compound; symmetry; method; absorption cross section per unit volume of a small sphere in water from 400 to 700 nm [μm²/μm³]; absorption cross section per unit volume of a small sphere in water from 700 to 1350 nm [μm²/μm³]
Mg3Ag4; R-3; DFT (r2SCAN); 16; 1.5
MnFeZn6; P4/mmm; DFT (r2SCAN); 18; 6.9
monoclinic SnAu4Ag5; C2/m; DFT (r2SCAN); 26; 2.0
tetragonal Al4AuPd3Y2; P-4m2; DFT (r2SCAN); 34; 4.5